Computed values

compound & system & theory & remark & result \\
\hline
hydroxylated (101) face of α-cristobalite SiO$_{2}$ with 4.9 OH nm⁻² present as single silanols & band of the O-H stretch of weakly hydrogen-bonded OH bonded to Si (the higher in wavenumber of 2 such; 2 modes per cell) at the reacting site before the step Ru(chd)(CO)3 → Ru(chd)(CO)2* + CO (chd = 1,3-cyclohexadiene), 1.6 nm² per periodic cell & rev-vdW-DF2 & not checked against measurements & infrared intensity I$_{⊥}$ (per cell, field perpendicular to the surface plane) 6.1 km/mol \\
OH-terminated m-HfO$_{2}$(001) (7.6 bridging OH nm⁻²) & C atom (bonded to O and 2 C, and to O of the surface) of intact adsorbed hexafluoroacetylacetone (enol), at a coverage of 0.95/nm² & PBEsol ΔSCF on r2SCAN+rVV10 geometries & its lab check passed, but had no case like this; at best metastable, as a reacted form is lower & C 1s binding energy (referenced to the vacuum level of the adsorbate-free surface, calibrated to one measured line) 294.00 eV \\